| formula | symmetry | system | functional | remark | result |
|---|---|---|---|---|---|
| Ti3B4 | Immm, #71 | (100) top surface, current in that plane and perpendicular to [010], single crystal with fully diffuse surfaces | r²SCAN + a Boltzmann size-effect model | not checked against measurements; its bulk resistivity comes from a calculation that missed its lab check | ρ_film (5 nm, 295 K) 46.6 μΩ-cm; ρ_film (10 nm, 295 K) 33.7 μΩ-cm; ρ_film (20 nm, 295 K) 26.4 μΩ-cm |
| face-centred cubic rhodium (111) surface carrying one oxygen adatom per surface cell | - | 100 Å² surface cell | r2SCAN meta-GGA | not checked against measurements | fraction of reflected electrons with conserved in-plane wavevector 0.66; fraction of electron reflection that is interband 0.39 |
| sinoite (disilicon dinitride oxide) | - | O_{N}–N_{O}, charge 0, C1 symmetry, local vibrational mode: the highest of 2, an asymmetric Si-N-Si stretch | RPBE at r²SCAN's lattice | its lab check passed, but had no case like this | vibrational frequency in the harmonic approximation 1304 1/cm |
| gaseous Ru(cymene)(tmm) | - | cymene: p-cymene, tmm: trimethylenemethane | PBE0-D3(BJ) | - | magnitude of the electric dipole moment, μ 2.50 D; HOMO energy -5.63 eV; calculated frontier orbital energy gap 5.38 eV; ZPVE 793.9 kJ/mol; standard entropy S° at 298 K 516 J/(mol K) |
| a 4-atom Ni cluster on Si(111), with one CH3 on each top Si atom | - | lowest heaped or upright form | r²SCAN+rVV10 | an atom lies within the surface | shortest Ni-Ni distance in the cluster 2.47 angstrom; distance to the nearest surface H atom 1.80 angstrom; sum of the Hirshfeld spin moments of the cluster atoms 0.0 μB; E_adh, frozen free-cluster reference (positive = bound) 10.26 eV |
| chlorinated rutile TiO2(110), with 2.6 terminal Cl and 2.6 bridging Cl per nm² | - | surface Cl atom (bonded to 2 Ti; 0.6 Å below the surface's top heavy atom; one of 3 alike) | HSE06 ΔSCF on r²SCAN+rVV10 geometries | its lab check passed, but had no case like this | Cl 2p3/2 XPS binding energy on the vacuum scale with single-line experimental calibration 204.84 eV |
| Ni2Al3 | P-3m1, #164 | (01-12) face, axes: 4.0 × 4.0 × 4.9 Å | rev-vdW-DF2 | not checked against measurements | specific surface energy 2.0 J/m² |
| gas-phase reaction SbH2Br → SbH + HBr | - | - | r²SCAN-D4//PBE0-D3(BJ) | not checked against measurements | enthalpy change of the reaction at 298 K 161.6 kJ/mol |
| w-aluminum nitride | - | O_{N}–Li_{Al}, in its lowest form at each charge | HSE06 hybrid DFT | the spin is unsure; not checked against measurements | formation energy change ΔE_form at the VBM for defect charge +1 and a -1.5% hydrostatic change in cell volume 51 meV; formation energy change ΔE_form at the VBM for defect charge +1 and a +1.5% hydrostatic change in cell volume -59 meV; formation energy at -2% (001) biaxial strain relative to the unstrained crystal, charge state +1, Fermi level at the valence band maximum -57 meV; formation energy at +2% (001) biaxial strain relative to the unstrained crystal, charge state +1, Fermi level at the valence band maximum -27 meV; ΔE_form (-1% strain, uniaxial stress ∥ [100], q = +1, E_F at VBM, most stable orientation) -40 meV; ΔE_form (+1% strain, uniaxial stress ∥ [100], q = +1, E_F at VBM, most stable orientation) -13 meV |
| amorphous HfO2 surface with an OH density of 6.7 nm⁻² | - | reaction O-H* + HfCp(NMe2)3 → O-Hf(C5H5)(NMe2)2* + HNMe2 (HfCp(NMe2)3 = (cyclopentadienyl)tris(dimethylamido)hafnium) at a full inhibitor layer of trichloro(propyl)silane (bound by Si(nPr)Cl3 + H* → SiC3H7Cl2* + HCl; 2.5 per nm²), 1.19 nm² cell | r²SCAN+rVV10 | a spectator ligand has slipped on or left its metal; an unconfirmed saddle; one patch of a glass that a learned potential made | Bader net atomic charge of the reacting O at the saddle point -1.32 e; Bader net atomic charge of the reacting H at the saddle point 0.54 e; Bader net atomic charge of the reacting Hf at the saddle point 2.45 e; Bader net atomic charge of the reacting N at the saddle point -1.27 e |
| low-density amorphous structure of InGaZnO4 at 5.53 grams per cubic centimetre | - | O atom (bonded to 4 In; 3.16 Å from the defect) at an O vacancy holding two H (charge 0; as two H on metals; the missing O was bonded to 2 In and 2 Zn; nearest metals In at 2.0 Å, Zn at 2.2 Å, In at 2.3 Å, Zn at 2.5 Å and Zn at 3.5 Å) | LAK on r²SCAN geometries | such values missed their lab check; a learned potential made the glass; the sign means little, as η is near 1 | ¹⁷O C_Q 1.41 MHz |
| bixbyite In2O3 | Ia-3 | Cu on In's site, charge +1, spin 3/2, on the In site with 6 O at a mean 2.18 Å, about C1 symmetry, nucleus: In with 5 O at 2.09 to 2.18 Å, 3.49 Å from the atom with the most spin | DD-PBE0 on HSE06 geometries | the ground state is unsure | indium-115 quadrupole coupling constant eQV_zz/h -143 MHz; N↑ − N↓ in the atom's Voronoi cell -0.007 electrons |
| gaseous PbOF⁺ | - | singlet, cation of: fluorooxolead | ωB97X-D3(BJ) | a ground state's spin is unsure | ω_1 (harmonic, 3 modes in ascending order) 214 1/cm; ω_2 (harmonic, 3 modes in ascending order) 554 1/cm; ω_3 (harmonic, 3 modes in ascending order) 923 1/cm |
| the gas-phase protolysis RhCl(PF3)2 + N2H4 → Rh(NH2NH)(PF3)2 + HCl | - | - | transition-state theory with Eckart tunneling on PW6B95-D3(BJ)//ωB97X-D3(BJ) | the same calculation in ωB97M-V missed its lab check on rates; overstated, as the saddle lies below the reactants; the pair may be trapped as a complex | log10 k_HPL at 100 °C (k in cm³/molecule/s) -10.0; log10 k_HPL at 200 °C (k in cm³/molecule/s) -10.7; log10 k_HPL at 300 °C (k in cm³/molecule/s) -11.5; log10 k_HPL at 400 °C (k in cm³/molecule/s) -12.1 |
| w-AlN:Y with Y at 33.3% of cation sites | - | (0001) film at +3% biaxial strain, one quasi-random Al32Y16N48 cell, single domain | r²SCAN+rVV10 | this method missed its lab check | piezoelectric strain coefficient d33,f of a clamped thin film, normal to the film plane 12.64 pm/V |
| hafnium monosilicide (HfSi) | Pnma, #62 | point defect Va_{Si} | r2SCAN meta-GGA | this method missed its lab check on diffusion in compounds | E_m (∥ a) 3.58 eV; total activation enthalpy of diffusion along [100], ΔH_f + ΔH_m, at stoichiometry and 300 °C 5.84 eV; migration barrier along b 0.96 eV; activation energy for diffusion along b (formation + migration), stoichiometric crystal at 300 °C 3.22 eV; E_m along c 3.58 eV; activation enthalpy for diffusion parallel to c, ΔH_f + ΔH_m, at stoichiometry and 300 °C 5.84 eV |